triclinic Sr₂ZnAsBi [P1̄], Cs atom occupying a Sr lattice site (Cs(Sr)) (3-fold site), 1 in 12 by r2SCAN+SOC (remark: doubtful: it includes the strain energy of another functional's geometry) → substitution energy 2.34 eV
corundum-type V2O3 [R-3c], Pt substituting for V, 1 in 16 by GAM (remark: doubtful: it includes the strain energy of another functional's geometry) → substitution energy 5.04 eV
trigonal Al₃Cu₂RhHf₃ [P31m], Zn atom occupying an Al lattice site (Zn(Al)), 1 in 9 by DFT (PBEsol) → substitution energy 0.79 eV
tetragonal MoNb₅Ti₂ [I4/mmm], W atom occupying a Nb lattice site (W(Nb)) (14-fold site), 1 in 20 by HSE06 hybrid DFT → substitution energy 0.04 eV
NaCl-type NpN, Y atom occupying a Np lattice site (Y(Np)), 1 in 16 by r2SCAN meta-GGA (remark: doubtful) → substitution energy -0.76 eV
CdHg3Te4 [Amm2], Bi substituting for Hg (site 1 of 2), 1 in 12 by DFT (PBEsol) → substitution energy 1.14 eV
triclinic GaIn₅P₆ [P1], Si atom occupying a P lattice site (Si(P)) (site 2 of 3), 1 in 18 by HSE06 hybrid DFT (remark: doubtful: it includes the strain energy of another functional's geometry) → substitution energy 2.24 eV
tetragonal NbTaTi₂C₄ [P4mm], Sc atom occupying a Ti lattice site (Sc(Ti)) (site 1 of 2), 1 in 8 by r2SCAN-L (remark: doubtful: it includes the strain energy of another functional's geometry) → substitution energy 0.40 eV
monoclinic Al₃Ga₅As₇Sb [Pm], Sn atom occupying an Al lattice site (Sn(Al)) (site 1 of 3), 1 in 6 by DFT-LDA (remark: doubtful) → substitution energy 1.52 eV
GaAlP2 [P3m1], Pb substituting for Al (site 3 of 4), 1 in 16 by WC (remark: doubtful: it includes the strain energy of another functional's geometry) → substitution energy 2.57 eV
trigonal Zn₃Rh₂MgSi₂ [P3m1], Ge atom occupying a Si lattice site (Ge(Si)) (site 1 of 2), 1 in 8 by r2SCAN meta-GGA → substitution energy 0.45 eV
monoclinic Pt₈Ba₂As [Cm], Sr atom occupying a Ba lattice site (Sr(Ba)), 1 in 6 by DFT (PBEsol) → substitution energy -0.14 eV
tetragonal MnCuIn₂S₄ [I4̄2m], Zn atom occupying an In lattice site (Zn(In)), 1 in 8 by HSE06 hybrid DFT (remark: doubtful: the cells may differ in a second way, such as a distortion that only some of them made, so their differences needn't come from the stated change) → substitution energy -2.06 eV
tetragonal AgY₄La [P4/mmm], Cd atom occupying an Ag lattice site (Cd(Ag)), 1 in 4 by PET-OMat-S (machine-learned potential) → substitution energy 0.00 eV
HfRhCuAl [F-43m], Zr substituting for Hf, 1 in 8 by DFT (PBEsol) → substitution energy 0.01 eV
HfPtSi [Pnma], Ag substituting for Hf, 1 in 8 by r2SCAN+D3(BJ) → substitution energy 3.34 eV
rhombohedral Zn₅Mg₂S₇ [R3m], Cd atom occupying a Zn lattice site (Cd(Zn)) (site 5 of 5), 1 in 15 by PBEsol+D3(BJ) (remark: doubtful: it includes the strain energy of another functional's geometry) → substitution energy 0.27 eV
monoclinic AlInY₂N₄ [Pm], Pb atom occupying an Al lattice site (Pb(Al)), 1 in 4 by DFT (PBEsol) → substitution energy 3.38 eV
rhombohedral MgCN₂ [R3̄m], Pt atom occupying a Mg lattice site (Pt(Mg)), 1 in 16 by r2SCAN+rVV10 → substitution energy 5.74 eV
rhombohedral AlAg₄Mg₃ [R3̄m], Zn atom occupying an Al lattice site (Zn(Al)), 1 in 4 by DFT (PBEsol) → substitution energy 0.20 eV
orthorhombic PdZrSi [Pnma], Ti atom occupying a Zr lattice site (Ti(Zr)), 1 in 8 by PET-OMat-S+D3(BJ) (machine-learned potential) → substitution energy 0.64 eV
tetragonal TlNaO₂ [I4₁/amd], Mg atom occupying a Na lattice site (Mg(Na)), 1 in 8 by r2SCAN+D3(BJ)+SOC (remark: doubtful: it includes the strain energy of another functional's geometry) → substitution energy -1.67 eV
hexagonal WCa₃N₃ [P6₃/m], O atom occupying a N lattice site (O(N)), 1 in 12 by r2SCAN meta-GGA → substitution energy -2.14 eV
PbBiO2F [P21/m], In substituting for Pb, 1 in 6 by SevenNet-0 (machine-learned potential) → substitution energy 0.08 eV
tetragonal W₃Ta [P4/mmm], Sc atom occupying a Ta lattice site (Sc(Ta)), 1 in 8 by DFT (PBEsol) → substitution energy 1.17 eV
MoRuCoSi3 [R3m], V substituting for Mo (4-fold site), 1 in 6 by HSE06 hybrid DFT (remark: doubtful: the cell isn't fully relaxed) → substitution energy -0.79 eV
CaAl4O7 [C2/c], C substituting for O (site 1 of 4), 1 in 28 by r2SCAN meta-GGA → substitution energy 8.85 eV
orthorhombic RuY₃O₇ [C222₁], Zr atom occupying an Y lattice site (Zr(Y)) (6-fold site), 1 in 12 by DFT (PBEsol) (remark: not the ground state) → substitution energy -0.35 eV
cubic IrNb₃ [Pm3̄n], Re atom occupying a Nb lattice site (Re(Nb)), 1 in 24 by r2SCAN meta-GGA → substitution energy 0.55 eV
tetragonal CuSrO₂, Ga atom occupying a Cu lattice site (Ga(Cu)), 1 in 8 by PET-OMat-S (machine-learned potential) → substitution energy -1.62 eV
trigonal Al₂Ga₄AsSb₅ [P3m1], Bi atom occupying a Sb lattice site (Bi(Sb)) (site 3 of 5), 1 in 20 by SCAN+rVV10 (remark: doubtful: it includes the strain energy of another functional's geometry) → substitution energy 0.50 eV
orthorhombic Ga₇AsSb₆ [Imm2], S atom occupying a Sb lattice site (S(Sb)) (site 3 of 3), 1 in 12 by r2SCAN+rVV10+SOC (remark: doubtful: it includes the strain energy of another functional's geometry) → substitution energy -0.08 eV